Calculated properties

We ran DFT (r2SCAN) on BaNa4Sb2 [R-3m, No. 166] (same cell size and shape as Na4BaAs2) and found that its minimum optical phonon frequency ω_min at the Γ point (imaginary modes negative) is 45.21 cm-1.